First-principles data

HSE06+BSE run on LaAgTiO4 [No. 129] finished: BSE refractive index at 589 nm = 2.310
G0W0+BSE run on YIn3B4O12 [No. 155], at a pressure of 16 GPa finished: BSE refractive index at 589 nm = 1.835